DFT results

NbTa₂N₃, (10-10) film, about 9 Å thick (on the ordered crystal's own axes), with C for the outermost N | GGA-PBEsol | work function: 4.7 eV
tetragonal SnSi₇Ge₈ in I-4m2, neutral germanium-on-silicon antisite (site 1 of 2), 32-atom cell, from the pure elements | r2SCAN meta-GGA | formation energy: 0.0 eV